{"compound": "orthorhombic alumina", "space_group": "Pna21", "method": "r²SCAN", "remark": "signs depend on the cell's orientation", "EO coefficient r13 [pm/V]": -0.09, "EO coefficient r51 [pm/V]": 0.05, "EO coefficient r42 [pm/V]": 0.02}
{"compound": "tetragonal Pt4Ni5Fe4", "space_group": "I4/m", "method": "r²SCAN", "Pt-site Vzz [×10²¹ V/m²]": -3.29, "platinum electric field gradient (EFG) asymmetry parameter": 0.53}
{"compound": "rhombohedral NiS(11-20) on orthorhombic RuP2(010)", "method": "r²SCAN+rVV10", "remark": "this method failed a lab check: work of separation", "ideal work of separation (W_sep) [J m⁻²]": 1.22}
{"compound": "tetragonal MnMoV2", "space_group": "P4/mmm", "method": "r²SCAN with spin–orbit coupling", "magnetocrystalline anisotropy constant [MJ/m³]": -0.48, "magnetic anisotropy energy (MAE) [meV per magnetic atom]": -0.056}
{"compound": "hexagonal IrMn3Sc2", "space_group": "P63/mmc", "method": "r²SCAN with spin–orbit coupling", "Ir orbital moment for magnetization along [210] [Bohr magnetons]": -0.019, "Sc orbital moment for magnetization along the b axis [Bohr magnetons]": -0.004, "Mn orbital moment for magnetization along the b axis [Bohr magnetons]": 0.017, "Ir orbital moment for magnetization along the b axis [Bohr magnetons]": 0.009}
{"compound": "trigonal ZrHg3Se2Br6", "space_group": "P-3m1", "method": "r²SCAN+rVV10", "Hg-site Vzz [×10²¹ V/m²]": -52.3, "mercury electric field gradient (EFG) asymmetry parameter": 0.15, "absolute value of the nuclear quadrupole coupling constant of mercury [MHz]": 490, "highest Hg NQR frequency [MHz]": 246}
{"compound": "monoclinic OsAg3Na2O6", "space_group": "C2/m", "method": "r²SCAN", "absolute value of the nuclear quadrupole coupling constant of osmium [MHz]": 600, "highest Os NQR frequency [MHz]": 301}
{"compound": "tetragonal Fe4MnSiB2", "space_group": "I4/mcm", "method": "r²SCAN", "width of the energy range where the principal components of Re ε differ in sign [eV]": 0.00}